Calculated properties

With LDA, we obtain for RuMo (P4/mmm, tetragonal) (in the MoCu lattice) (remark: without LO-TO splitting) a highest optical phonon frequency at Γ of 261 cm⁻¹. Calculations on Cu3Co5Fe2 (P3m1, trigonal) with EAM (force field) (remark: without LO-TO splitting) yield a highest optical phonon frequency at Γ of 304 cm⁻¹.